| crystal | space group | functional | ion-clamped dielectric constant within the independent-particle approximation (IPA) | α(589 nm) [per μm] | maximum theoretical power conversion efficiency (PCE) of a solar absorber layer 30 nm thick [%] |
|---|---|---|---|---|---|
| Y2Cu2O5 | Pnma, #62 | r2SCAN+U with independent particles and r2SCAN+U's gap | 4.90 | 9.28 | 10.9 |